According to DFT-LDA, orthorhombic Hf3SiO8 [Immm] (remark: doubtful: it includes the strain energy of another functional's geometry) has a HfO2–SiO2 mixing energy (P42/mnm endmembers as reference) of 100.3 meV/atom.
According to MACE-MPA-0 (machine-learned potential), HfSi3O8 [Immm] (remark: doubtful: the cell and its end members may not have kept one structure) has a HfO2–SiO2 mixing energy (P42/mnm endmembers as reference) of 128.6 meV/atom.